First-principles data

We ran PBEsol+SOC on a neutral Ga vacancy (next to 4 P) in In4Ga2P5As (Pm) (24-atom cell) (remark: doubtful: the moment doesn't fit the electron count, so bands are partly filled on this k-mesh) and found that its total spin magnetic moment of the cell is 1.279 Bohr magnetons, its highest spin moment of any atom is 0.209 Bohr magnetons and its magnitude of the largest atomic orbital magnetic moment is 0.001 Bohr magnetons.

When a gallium-for-zinc substitution in Cu2ZnO4 (I41/amd, No. 141) (1 in 4) is calculated with DFT-PBEsol (remark: not the ground state), the substitution energy is -1.7 eV.

We ran DFT-PBEsol on a lithium-for-platinum substitution in a sheet of PtTeSe4 (25% Li) and found that its workfunction is 5.4 eV.

When a palladium-for-aluminum substitution in double perovskite Sr2AlTaO6 (Fm-3m, No. 225) (1 in 4) is calculated with PBEsol+DMFT, the highest long-lived on-site d-electron moment in the paramagnetic (PM) phase is 0.531 Bohr magnetons and the largest equal-time local magnetic moment of any d shell is 1.208 Bohr magnetons.